| Compound | Symmetry | System | experiment | Functional | Remark | Result |
|---|---|---|---|---|---|---|
| ZrPtSi2 | Pmn21 | - | - | DFT (PBE) | - | atomic volume 15.9 Å^3/atom |
| C₂Hf₅N₃ | C2/m | -3% biaxial strain in the (001) plane | - | MACE-MPA-0 (machine-learned potential) | - | strain energy per atom 43.05 meV atom⁻¹; mean in-plane stress σ∥ (positive = tensile) -20.49 GPa |
| CaKNbO₆Zr | F4̄3m | - | - | SevenNet-l3i5 (machine-learned potential) | - | lowest Γ-point phonon frequency excluding acoustic modes (imaginary reported as negative) -171.7 cm-1 |
| NaO | P-62m | -1.6% biaxial strain in the (11-20) plane | - | DFT (PBE) | - | lowest Γ-point phonon frequency excluding acoustic modes (imaginary reported as negative) 147.2 cm-1; average ε∞ 2.477; polarization-averaged long-wavelength refractive index 1.574 |
| HfSiCSn | P3m1 | - | - | DFT (PBE) | doubtful: it includes the strain energy of another functional's geometry | formation energy from the elements 0.42 eV/atom |
| TiO2 | P3121 | - | TiO2 (phase not stated): band gap 3.2 eV | DFT (PBEsol) | - | calculated band gap Eg 3.42 eV |
| SeSnTe | P3̄m1 | - | - | WC | - | calculated band gap Eg 0.00 eV |
| magnesium indium aluminum oxide (MgInAlO₄) | R3m | +1% uniaxial strain along [0001] | - | DFT (PBEsol) | - | strain energy per atom 0.622 meV atom⁻¹; σ_uniaxial (tensile > 0) 1.974 GPa |